Calculated properties

| compound | space group | case | experimental value | method | remark | result |
|---|---|---|---|---|---|---|
| monoclinic ZrO2 (010) | - | 7.8 Å thick film | ZrO2 (monoclinic, P21/c): mean surface energy 2.9 J/m² (surface enthalpy, hydrated surface, averaged over facets, calorimetry on nanoparticles) | DFT (PBE) | doubtful: it includes the strain energy of another functional's geometry | surface energy 2.3 J/m2 |
| In2SbGa6Al3P12 | C2 | - | - | PET-OMAD-S (machine-learned potential) | doubtful: the cell and its end members may not have kept one structure | mixing energy relative to InGa2AlP4 and SbGa2AlP4 in the Amm2 structure 3.044 meV atom⁻¹ |
| HfTiN | Cmmm | (100) surface, 7.0 Å film | - | DFT (PBEsol) | - | workfunction 3.6 eV |
| CdSnP2 | R3m | substitutional Bi impurity at the Sn site, 1/7 substitution | - | DFT (r2SCAN) | doubtful | density of states N(E) averaged over approximately EF ± 0.4 eV 0.171 states/eV per atom |
| ScGa2AlN4 | P-42m | substitutional Sn impurity at the Al site, 1/4 substitution | - | SevenNet-l3i5 (machine-learned potential) | - | energy of substitution 3.3 eV |
| TiN | I4/mmm | substitutional C impurity at the N site, doped at 1 in 16, biaxially strained by +0.75% in the (001) plane | - | DFT (r2SCAN) | - | energy of substitution 1.6 eV |
| PdNi | P-6m2 | - | - | MACE-MPA-0 (machine-learned potential) | - | volume 13 Å^3/atom |
| InGaN2 (010) | Cm | 5.0 Å thick film | - | PBE0@PBE | - | electron affinity χ 4.2 eV |
| zincblende InSb (110) | - | 11.7 Å thick film | electron affinity 4.59 eV (single crystal, (110) face, photoelectric threshold minus gap) | HSEsol | - | electron affinity χ 4.0 eV |
| yuanjiangite (AuSn) | - | substitutional Pb impurity at the Sn site, 1/16 substitution | - | DFT (LDA) | - | energy of substitution 0.3 eV |
| GeCr2SiTe6 | R3 | sheet, 1 layer | - | PBE+D3(BJ) | - | maximum local spin moment 2.979 Bohr magnetons |
| LiZnP | - | (110)-oriented slab, ~8 Å thick | - | DFT (PBEsol) | - | unit cell dimension a 4.019 Å; cell parameter along the b axis 5.684 Å; average nearest-neighbor distance 2.400 Å; thickness d from the bottommost to the topmost atom 6.484 Å |
| HfZr2Ti2N5 | Cm | neutral Ti vacancy (site 1 of 2), 30-atom cell | - | DFT (PBEsol) | - | density of states N(E) averaged over approximately EF ± 0.4 eV 0.276 states/eV per atom |
| NbWSe4 | Pmn21 | - | - | PBE+D3(BJ) | - | calculated energy gap 0.0 eV |
| Ni2Cu3 (001) | C2/m | 11.8 Å thick film | - | DFT (r2SCAN) | - | density of states N(E) averaged over approximately EF ± 0.2 eV 0.935 states/eV per atom |
| HgSe | P3221 | - | - | DFT (PBE) | - | unit cell dimension a 4.562 Å; unit cell dimension c 9.986 Å |
| Sr2Ge (010) | Pnma | 10.2 Å thick film | - | DFT (PBEsol) | - | workfunction 2.7 eV |
| SnSe2 (10-11) | P6222 | 10.1 Å thick film | - | PBE+D3 | doubtful: the cells may differ in a second way, such as a distortion that only some of them made, so their differences needn't come from the stated change | ionisation energy 6.0 eV |
| Ga5Al2As7 | Cm | neutral Ga vacancy (site 4 of 5), 42-atom cell, from the pure elements | - | DFT (r2SCAN) | doubtful: it includes the strain energy of another functional's geometry | ΔEf 3.8 eV |
| SnPtTeSSe2 | - | sheet | - | DFT (PBE) | doubtful | electron affinity χ 4.3 eV |
| Ta2NbC3 | I4/mmm | neutral C vacancy (next to 1 Nb and 5 Ta), 30-atom simulation cell, with respect to the elemental phases | - | DFT (PBEsol) | - | ΔEf 0.6 eV |
| Hf2TaC3 | I4/mmm | - | - | DFT (PBE) | - | unit cell dimension a 3.244 Å; unit cell dimension c 13.73 Å |
| Sr2HfSnO6 | I4/m | (100) surface, 11.3 Å film | - | RPBE | - | ionisation energy 5.6 eV |
| CrAu4 (110) | I4/m | 9.2 Å thick film | - | PW91 | - | magnetic moment per atom 0.8 μB per atom |
| HfCoNiSi2 | C2/m | substitutional Ga impurity at the Si site (next to 3 Co, 1 Ni and 1 Si), 1/12 substitution | - | DFT (r2SCAN) | - | unit cell dimension a 10.37 Å; cell parameter along the b axis 3.705 Å; unit cell dimension c 7.411 Å; average of the 5 shortest interatomic distances from the doping site 2.319 Å; relative change in mean atomic volume 0.730 % |
| PbGeCSi | P3m1 | (11-20) surface, 5.7 Å film | - | DFT (LDA) | - | workfunction 5.0 eV |
| Sn2GeSi | P3m1 | substitutional In impurity at the Sn site (next to 4 Ge), 1/16 substitution | - | DFT (PBE) | doubtful: it includes the strain energy of another functional's geometry | energy of substitution 0.1 eV |
| Ta2CS | R-3m | (11-20) surface, 4.9 Å film | - | DFT (PBE) | - | density of states N(E) averaged over approximately EF ± 0.2 eV 0.519 states/eV per atom |
| CdSnTe3 | R3m | - | - | DFT (r2SCAN) | doubtful: it includes the strain energy of another functional's geometry | E_f -0.2 eV/atom |
| Mg3ZnO4 | P4/mmm | - | - | DFT (PBEsol) | - | unit cell dimension a 2.991 Å; unit cell dimension c 8.449 Å; density 4.443 g/cm^3; average nearest-neighbor distance 2.103 Å; minimum atomic pair distance r_min 2.095 Å |
| InTe | - | (001)-oriented slab, about 9 Å thick, with zinc in place of the outermost indium | - | DFT (r2SCAN) | - | workfunction 4.4 eV |
| Sn2S3Te | P3m1 | neutral S vacancy (site 3 of 3), 24-atom simulation cell, with respect to the elemental phases | - | rev-vdW-DF2 | doubtful: it includes the strain energy of another functional's geometry | ΔEf 0.4 eV |